Computed values

crystal; space group; case; functional; remark; result
SnPSe3; P21/c; Ga substituting for Sn, 1 in 8; optB86b-vdW; doubtful: it includes the strain energy of another functional's geometry; substitutional energy 0.88 eV
rhombohedral LaYP₂; R-3m; -; MS-PBEl; -; density of electronic states g(E) within roughly 0.2 eV on either side of the Fermi level 0.063 states/eV per atom
monoclinic Ni₆V₆O₂₀Cl; C2; -; r2SCAN; -; "unit-cell parameter a 13.09 angstrom; length of lattice vector b 8.470 angstrom; c lattice constant 7.147 angstrom"
hexagonal SrNb₆Sn₆; P6/mmm; neutral antisite Nb on the Sn sublattice (Nb_Sn) (site 3 of 3), vs. pure elements, 26 atoms/cell; r²SCAN-L; doubtful: it includes the strain energy of another functional's geometry; formation energy 1.96 eV
monoclinic LaZrTaN₃; P2₁/m; C incorporated on the N sublattice (C_N) (4-fold site), 1 out of 12; r2SCAN; -; substitutional energy 2.25 eV
orthorhombic Ag₂GeSbS₄; Pmn2₁; Bi incorporated on the Sb sublattice (Bi_Sb), 1 out of 4; PBEsol; -; density of electronic states g(E) within roughly 0.4 eV on either side of the Fermi level 0.149 states/eV per atom
cubic ordered Ba₀.₅Sr₀.₂₅Ca₀.₂₅; F-43m; Zr incorporated on the Ca sublattice (Zr_Ca), 1 out of 8; r²SCAN+SOC; -; substitutional energy 2.35 eV
monoclinic SrPtPd₂As; C2/m; Ba incorporated on the Sr sublattice (Ba_Sr), 1 out of 6; HSEsol; -; density of electronic states g(E) within roughly 0.4 eV on either side of the Fermi level 0.349 states/eV per atom